DFT results

SiO2 on (11-20) 4H-SiC, Si atom (bonded to 2 O at 1.62 to 1.84 Å and 2 C at 1.85 to 1.87 Å; 1.9 Å from the defect's centre; 0.7 Å into the 4H-SiC from the interface) at a C vacancy (charge +2; 0.8 Å into the 4H-SiC from the interface) in a stack | HSE06 ΔSCF (remark: atoms' shifts narrowly missed their lab check; one small model of the interface; atoms move off their sites; the frozen core made Si's shifts 12% too large in test molecules) | shift in the silicon 2p core-electron binding energy from its mean inside the pristine 4H-SiC 2.84 eV
SiO2 on Si(001), Si atom (bonded to 1 H at 1.48 Å and 3 Si at 2.33 to 2.34 Å; bonded to the added H; 1.9 Å into the Si from the interface) at P on Si's site with added H (charge 0; 3.2 Å into the Si from the interface) in a stack | PBEsol ΔSCF on HSE06 geometries (remark: atoms' shifts narrowly missed their lab check; one small model of the interface; the frozen core made Si's shifts 12% too large in test molecules) | Si 2p core-level shift relative to the same atom in the defect-free structure -0.25 eV | initial-state term of ΔEB(Si 2p) relative to the same atom in the defect-free model -0.37 eV | final-state contribution to the Si 2p core-level shift relative to the same atom without the defect 0.12 eV